Calculated properties

Calculations on Ba2Mg2WSb2O12 (P312, no. 149) (temperature: 300) with Boltzmann equation in PET-MAD, on a structure that the potential relaxed and DFT didn't yield a relative coherence contribution to the lattice thermal conductivity at 300 K (BTE, machine-learned potential) of 11 %, a fractional four-phonon scattering rate Γ4/Γ_tot of heat-carrying phonons at 300 K from the Boltzmann transport equation (BTE) using an ML interatomic potential of 5 % and a phonon mean-free-path at a normalised accumulated thermal conductivity of 0.5 at 300 K (Peierls–Boltzmann equation, ML interatomic potential) of 9.1 nm. With Boltzmann equation in PET-MAD, on a structure that the potential relaxed and DFT didn't, we obtain for La4Ge2TeI2 (P-3m1, no. 164) (temperature: 300) a relative coherence contribution to the lattice thermal conductivity at 300 K (BTE, machine-learned potential) of 2 %, a fractional four-phonon scattering rate Γ4/Γ_tot of heat-carrying phonons at 300 K from the Boltzmann transport equation (BTE) using an ML interatomic potential of 11 % and a phonon mean-free-path at a normalised accumulated thermal conductivity of 0.5 at 300 K (Peierls–Boltzmann equation, ML interatomic potential) of 25.8 nm.